formula; symmetry; case; method; enthalpy of formation [eV/atom]; observed
AuCu3-type GdSn3; -; -; r²SCAN; -0.42; formation enthalpy -48.78 kcal/mol (AuCu3 type, 298 K, DTA)
cubic tantalum monophosphide; No. 225; no spin; r²SCAN; -0.47; -
RbTlSe3; P21/c; -; r²SCAN; -0.61; -
monoclinic Bi3SbTe6; No. 11; -; r²SCAN+rVV10; -0.19; -
tetragonal indium(II) oxide; No. 139; -; HSE; -1.37; -
orthorhombic BeGeN2; No. 33; -; r²SCAN+rVV10; -0.81; -
YPt2Sn; P63/mmc; -; r²SCAN; -1.08; -
stannite Cu2HgGeTe4; I-42m; -; HSEsol; -0.21; -
tetragonal CaMg2Ga4; No. 139; -; r²SCAN; -0.26; -
rhombohedral DyBiSe3; No. 160; -; rev-vdW-DF2; -1.11; -
tetragonal LaPd4Si2; No. 136; -; r²SCAN; -0.82; -
cubic ordered Mg0.25Cd0.75O; No. 215; -; r²SCAN; -1.57; -
CaMn16Cr7O32; P1; -; HSE; -2.13; -
orthorhombic MgPuO4; No. 65; -; r²SCAN; -2.77; -
monoclinic Sr2YbTaO6; No. 14; -; r²SCAN; -3.38; -
monoclinic Cu2HfSe3; No. 12; -; r²SCAN; -0.86; -
cubic Mg27TeSe26; No. 225; -; r²SCANh; -1.48; -
monoclinic NdAlGe2O7; No. 14; -; HSE; -2.52; -
orthorhombic Lu3Os2Ga9; No. 71; -; r²SCAN; -0.50; -
orthorhombic PrAsO; No. 44; -; r²SCAN; -2.40; -
tetragonal zinc antimonite; No. 135; -; r²SCAN+rVV10; -1.52; -
monoclinic BeAl2SiN4; No. 7; -; HSE06+D3; -1.49; -
triclinic Ca8InCr7F40; No. 2; -; r²SCAN+U; -3.54; -
tetragonal LaScSb; No. 139; -; GGA-PBEsol; -0.91; -